When V_Li[0] in LiZn2GaO4 (I-42m, No. 121) (32-atom simulation cell) is calculated with DFT-HSE06, the theoretical widest gap in the density of states around E_F is 2.904 eV, the theoretical electronic gap between occupied and empty levels is 0.000 eV, the M_tot per cell is 1 μB and the maximum site-projected spin moment is 0.213 μB.
We ran DFT-r2SCAN on Hf_Y (site 1 of 2) in La3YO6 (R-3, No. 148) (1 of 4 replaced) and found that its theoretical widest gap in the density of states around E_F is 4.170 eV and its theoretical electronic gap between occupied and empty levels is 0.000 eV.
We ran DFT-r2SCAN on In_Sc[0] in InScN2 (Pmc2_1, No. 26) (32-atom simulation cell) and found that its theoretical widest gap in the density of states around E_F is 1.977 eV and its theoretical electronic gap between occupied and empty levels is 1.977 eV.
When V_Ga[0] in CsGaBr4 (Pnma, No. 62) (24-atom simulation cell) is calculated with DD-RSH-CAM (remark: doubtful), the theoretical widest gap in the density of states around E_F is 3.685 eV.